r²SCAN gives Mg2OS (space group Pmmn) a lattice constant a of 3.519 Å, a lattice constant b of 3.987 Å, a lattice constant c of 7.856 Å, a density of 2.913 g/cm³, a mean distance to the nearest neighbour of 2.144 Å and a shortest distance from S to its first shell of neighbours of 2.539 Å.

SevenNet-l3i5 (machine-learned potential) predicts that ordered AgW1.5Mo1.5O8 (space group C2) has a shear modulus (Hill average) of 42.68 GPa, a Young's modulus (Hill average) of 116.0 GPa, a Poisson's ratio (Hill average) of 0.358, a longitudinal speed of sound in a polycrystal of 5.195 km/s, a transverse speed of sound in a polycrystal of 2.441 km/s and an elastic Debye temperature of 350.9 K.

HSE predicts that Cd2MgO3 (space group Immm) (lattice parameters set to MgZn2O3 values) has a calculated smallest direct gap of 3.486 eV.

MS2 gives Al3As2Sb (space group P3m1) a calculated band gap of 1.0 eV.